tetragonal BaCu₂S₂ (space group I4/mmm) by a photovoltaic cell's simulation (drift-diffusion, with HSE06's gap and AMSET on r2SCAN's bands) => PCE under a 405 nm laser 26.7 %, J–V curve fill factor at a laser wavelength of 405 nm 83 %, zero-bias spectral responsivity (SR) at a laser wavelength of 405 nm 320 mA/W, V_oc under 405 nm laser irradiation 1.01 V
orthorhombic ordered Cd₀.₅Zn₀.₅S (space group Pmc2₁) by a photovoltaic cell's simulation (drift-diffusion, with HSE06's gap and AMSET on r2SCAN's bands) => PCE under a 405 nm laser 61.3 %, J–V curve fill factor at a laser wavelength of 405 nm 89 %, zero-bias spectral responsivity (SR) at a laser wavelength of 405 nm 322 mA/W, V_oc under 405 nm laser irradiation 2.15 V
orthorhombic SbI₂Cl (space group Pnma), light: 405, lifetime: 1, gap: HSE06, bands: semilocal by a photovoltaic cell's simulation (drift-diffusion, with HSE06's gap and AMSET on r2SCAN's bands) => PCE under a 405 nm laser 4.0 %, V_oc under 405 nm laser irradiation 2.24 V, zero-bias spectral responsivity (SR) at a laser wavelength of 405 nm 40 mA/W, J–V curve fill factor at a laser wavelength of 405 nm 45 %
orthorhombic ordered Mg₀.₅Zn₀.₅Se (space group Pna2₁), light: 405, lifetime: 1, gap: HSE06, bands: semilocal, shift: -0.14 by a photovoltaic cell's simulation (drift-diffusion from r2SCAN and HSE06, with an input set by hand) (remark: with an input set by hand) => PCE under a 405 nm laser 64.4 %, V_oc under 405 nm laser irradiation 2.32 V, zero-bias spectral responsivity (SR) at a laser wavelength of 405 nm 314 mA/W, J–V curve fill factor at a laser wavelength of 405 nm 88 %
orthorhombic AgInS₂ by a photovoltaic cell's simulation (drift-diffusion, with HSE06's gap and AMSET on r2SCAN's bands) => PCE under a 405 nm laser 34.2 %, J–V curve fill factor at a laser wavelength of 405 nm 85 %, zero-bias spectral responsivity (SR) at a laser wavelength of 405 nm 320 mA/W, V_oc under 405 nm laser irradiation 1.25 V